Simulation summary

Calculations on Nb2Be3Al (space group P63/mmc) with r2SCAN yield a volume of 12.7 Å3/atom.

Calculations on interstitial boron in Mg₂C₃ (magnesium sesquicarbide) (space group C2/m) with r2SCAN (remark: with one C atom pushed out of its site, with the framework broken) yield a binding energy (BE) of one additional B atom of -2.49 eV.